With PBEsol, we obtain for PtPdSi [I-4m2] (on the lattice of PtNiSi) a density of states within about 0.2 eV of the Fermi energy of 0.393 states/eV per atom and a Fermi velocity averaged over the Fermi surface of 6.931 10⁵ m/s.

Calculations on GaHg [P213] with PBE yield a density of states within about 0.2 eV of the Fermi energy of 0.449 states/eV per atom.

With PBE, we obtain for CaCu5-type LaNi5 [P6/mmm] (+0.8% biaxial strain in the (0001) plane) a density of states within about 0.2 eV of the Fermi energy of 0.988 states/eV per atom, a degree of spin polarisation around E_F of -28.00 % and a largest on-site spin moment of 0.321 μ_B.

With WC, we obtain for Nb2CAs MAX phase (under biaxial strain of +2.4% in the (0001) plane) a density of states within about 0.2 eV of the Fermi energy of 0.332 states/eV per atom.

With SCAN, we obtain for θ-dinickel silicide [P63/mmc] a density of states within about 0.2 eV of the Fermi energy of 0.540 states/eV per atom.

Calculations on TiZnGa2 [P4/mmm] (+0.5% uniaxial strain along [001]) with PBEsol yield a density of states within about 0.2 eV of the Fermi energy of 0.305 states/eV per atom and a Fermi velocity averaged over the Fermi surface of 6.373 10⁵ m/s.

With PBE, we obtain for Al4PSb3 [Cmmm] a density of states within about 0.2 eV of the Fermi energy of 0.489 states/eV per atom.

With PBE, we obtain for ScCr5Sn2C2 [I4/mmm] (remark: doubtful) a density of states within about 0.2 eV of the Fermi energy of 0.664 states/eV per atom.